ZB GaAs, Ga vacancy (V_Ga), charge 0, spin 3/2, about C3v symmetry, nucleus: As with 3 Ga at 2.45 to 2.46 Å, 3.85 Å from the atom with the most spin, mean of 3 alike by r²SCAN on HSE06 geometries (remark: the isotropic part lacks core polarization; in a test radical the isotropic part was over 25% off the all-electron value) -> isotropic part of the ⁷⁵As hyperfine interaction 125 MHz, axial component T of the As-75 hyperfine tensor (A∥ = a_iso + 2T) 38.3 MHz
4H-SiC (P63mc), As on Si's site next to a vacancy of Si, 4H polytype, charge -1, spin 1, on the quasi-cubic site of Si and the quasi-cubic site of Si, about C1 symmetry, nucleus: As with 4 C at 1.82 to 1.95 Å, part of the defect, 4.88 Å from the atom with the most spin by r²SCAN on HSE06 geometries (remark: the isotropic part lacks core polarization; in a test radical the isotropic part was over 25% off the all-electron value) -> isotropic part of the ⁷⁵As hyperfine interaction -0.97 MHz, axial component T of the As-75 hyperfine tensor (A∥ = a_iso + 2T) 0.32 MHz
α-quartz SiO₂, pair made of an As atom occupying a Si lattice site and a N atom occupying an O lattice site (As_Si–N_O), charge +1, spin 1/2, about C1 symmetry, nucleus: As with 3 O at 1.68 Å and 1 N at 1.76 Å, part of the defect, 1.76 Å from the atom with the most spin by DD-PBE0 on HSE06 geometries (remark: the isotropic part lacks core polarization) -> isotropic part of the ⁷⁵As hyperfine interaction -136 MHz, axial component T of the As-75 hyperfine tensor (A∥ = a_iso + 2T) -4.54 MHz
wurtzite AlN, As atom occupying a N lattice site (As_N), charge +2, spin 1, about Cs symmetry, nucleus: As with 4 Al at 2.31 to 2.49 Å, part of the defect and with the most spin by r²SCAN on HSE06 geometries (remark: the isotropic part lacks core polarization; in a test radical the isotropic part was over 25% off the all-electron value) -> isotropic part of the ⁷⁵As hyperfine interaction 16.9 MHz, axial component T of the As-75 hyperfine tensor (A∥ = a_iso + 2T) -100 MHz